Calculated properties

Calculations on a substitutional Ca impurity at the Ga site complexed with a substitutional Hf impurity at the Ga site in β-Ga2O3 (charge +1, spin 1/2, on the Ga site with 6 O at a mean 2.00 Å and the Ga site with 6 O at a mean 2.00 Å, about C1 symmetry, nucleus: Ga with 6 O at 1.94 to 2.08 Å, 4.35 Å from the atom with the most spin) with PBEsol on HSE06 geometries yield a quadrupole coupling eQVzz/h of ⁶⁹Ga of 11.6 MHz and a net spin on the atom (in its Voronoi cell) of 0.000 electrons. Calculations on a substitutional Cd impurity at the Ga site complexed with a substitutional Fe impurity at the Ga site in GaN (charge -1, spin 5/2, about Cs symmetry, nucleus: Ga with 4 N at 1.90 to 1.96 Å, 3.2 Å from the atom with the most spin, mean of 2 alike) with DD-PBE0 on HSE06 geometries yield a quadrupole coupling eQVzz/h of ⁶⁹Ga of -10.5 MHz and a net spin on the atom (in its Voronoi cell) of 0.015 electrons.